Computed values

BPt8Si3 [#8] / r²SCAN / density: 15.38 g/cm³ / energy above competing phases: 10 meV/atom / cohesive energy: 6.11 eV/atom / states at Fermi level: 0.28 per eV per atom
As4LiMn10Te4 [#111] / r²SCAN / density: 5.03 g/cm³ / energy above competing phases: 41 meV/atom / cohesive energy: 3.37 eV/atom
Ca2Ga8Ni9 [#166] / r²SCAN / density: 7.39 g/cm³ / energy above competing phases: -6 meV/atom / cohesive energy: 4.06 eV/atom / states at Fermi level: 0.43 per eV per atom
N2O5Zr4 [#15] / r²SCAN / density: 5.76 g/cm³ / cohesive energy: 7.31 eV/atom
vanadium(II) fluoride [#59] / r²SCAN+U+rVV10 / density: 4.11 g/cm³ / energy above competing phases: 178 meV/atom [experimental value: VF2 (tetragonal, P42/mnm): density 3.96 g/cm³]
CdCuRb4SbSn [#51] / r²SCAN / density: 4.02 g/cm³ / energy above competing phases: 46 meV/atom / cohesive energy: 2.05 eV/atom
CsNiO2 [#122] / r²SCAN+U / density: 5.27 g/cm³ / energy above competing phases: 79 meV/atom
CdO2Sr [#166] / r²SCAN / density: 6.49 g/cm³ / energy above competing phases: 23 meV/atom / cohesive energy: 4.24 eV/atom
CNTi2 [#141] / r²SCAN / density: 5.16 g/cm³ / energy above competing phases: -7 meV/atom / cohesive energy: 6.95 eV/atom / states at Fermi level: 0.31 per eV per atom
Hf3O2 [R-3c] / r²SCAN / density: 13.59 g/cm³ / energy above competing phases: 159 meV/atom / cohesive energy: 7.10 eV/atom / states at Fermi level: 0.13 per eV per atom
AsSSbTe2 [#160] / rev-vdW-DF2 / density: 5.79 g/cm³ / energy above competing phases: 15 meV/atom
BCLi2 [#187] / r²SCAN / density: 1.52 g/cm³ / energy above competing phases: 13 meV/atom / cohesive energy: 4.56 eV/atom / states at Fermi level: 0.12 per eV per atom
BaGa2La2O8Pb [#4] / r²SCAN / density: 6.86 g/cm³ / energy above competing phases: 21 meV/atom / cohesive energy: 5.66 eV/atom
LiLaSnBi [P4/nmm] / r²SCAN+rVV10 / density: 7.12 g/cm³ / cohesive energy: 3.75 eV/atom / states at Fermi level: 0.501 per eV per atom
FeN13Si4Ti4W2 [#11] / r²SCAN / density: 6.23 g/cm³ / energy above competing phases: 57 meV/atom / cohesive energy: 6.27 eV/atom / states at Fermi level: 0.16 per eV per atom
B2S4W [#160] / r²SCAN+rVV10 / density: 5.08 g/cm³ / energy above competing phases: 13 meV/atom / cohesive energy: 5.42 eV/atom
Sc3HfN4 [I4/mmm] / r²SCAN / density: 6.73 g/cm³ / energy above competing phases: -4 meV/atom / states at Fermi level: 0.15 per eV per atom
CuMoO6Ti [#5] / r²SCAN / density: 5.00 g/cm³ / cohesive energy: 5.60 eV/atom
GaNSc2 [#194] / GGA-PBEsol / density: 4.68 g/cm³ / energy above competing phases: 65 meV/atom / states at Fermi level: 0.53 per eV per atom
Al2C4N8NaRb [#18] / r²SCAN / density: 2.76 g/cm³ / energy above competing phases: 40 meV/atom / cohesive energy: 5.43 eV/atom
SSiY [#129] / r²SCAN / density: 4.08 g/cm³ / energy above competing phases: 120 meV/atom / cohesive energy: 5.35 eV/atom / states at Fermi level: 0.33 per eV per atom
potassium chromium trifluoride [#62] / r²SCAN / density: 3.39 g/cm³ / cohesive energy: 4.27 eV/atom
gadolinium orthoferrite perovskite / r²SCAN / density: 7.56 g/cm³ / energy above competing phases: -4 meV/atom / cohesive energy: 6.20 eV/atom [experimental value: density 7.531 g/cm³ (single crystal, X-ray density, X-ray diffraction)]
CuO2Tl3 [#92] / r²SCAN+U / density: 8.45 g/cm³
Cu2O(SO4) [C2/m] / r²SCAN / density: 4.17 g/cm³ / energy above competing phases: 17 meV/atom / cohesive energy: 4.21 eV/atom [experimental value: density 4.17 g/cm³ (dolerophanite)]
BeGa2N4Sn [#121] / r²SCAN+rVV10 / density: 6.04 g/cm³ / energy above competing phases: 22 meV/atom / cohesive energy: 4.68 eV/atom
Zr3Ta2Si3O [P63/mcm] / r²SCAN / density: 8.68 g/cm³ / energy above competing phases: -4 meV/atom / states at Fermi level: 0.35 per eV per atom
Nb3O6Y [#182] / r²SCAN / density: 6.03 g/cm³ / cohesive energy: 7.04 eV/atom
CuBe2BS4 [Pmn21] / GGA-PBEsol / density: 3.27 g/cm³ / energy above competing phases: 1 meV/atom
Li2LaScCd2Sb4 [P-3m1] / GGA-PBEsol / density: 5.86 g/cm³ / states at Fermi level: 0.04 per eV per atom
Au5Sn [R32] / r²SCAN / density: 16.60 g/cm³ / energy above competing phases: 35 meV/atom / cohesive energy: 3.40 eV/atom / states at Fermi level: 0.28 per eV per atom [experimental value: density 16300 kg/m³ (ζ')]
As3Cd2Ge2P [#5] / r²SCAN+rVV10 / density: 5.37 g/cm³ / energy above competing phases: 2 meV/atom / cohesive energy: 3.08 eV/atom